Simulation summary

formula, case, method, shortest Sb-Cu bond length between adsorbate and surface [Å], largest change in Sb–Si bond distance upon adsorption [Å], largest change in Si–C bond distance upon adsorption [Å]
Sb(SiMe3)3 adsorbed on bare Cu(111), molecularly adsorbed at 0.67 per nm², r2SCAN+rVV10, 2.85, 0.058, -0.010